Calculated properties

According to r²SCAN with HSE06 band edges, an YGe/GaN (0001) Schottky contact (remark: this method failed its lab check) has an electron barrier of 0.99 eV and a hole barrier of 2.16 eV.